RPBE on rescaled r2SCAN geometries predicts that the Ni-O pair (Ni on Cu's site and interstitial O) in Cu (space group Fm-3m) (108-site supercell, 4.03 Å apart, sharing 1 host neighbour, O beside 6 Cu) (remark: not checked against measurements) has a binding energy of the complex (positive if association is favoured) of -0.008 eV. PBEsol on rescaled r2SCAN geometries gives the interstitial-interstitial B–O complex in Al (aluminium) (space group Fm3̄m) (108-atom host supercell) (remark: not checked against measurements; takes r2SCAN's k-mesh correction, which is too large for this functional) a binding energy (most stable structure identified, positive for attraction and negative for repulsion) of 0.148 eV.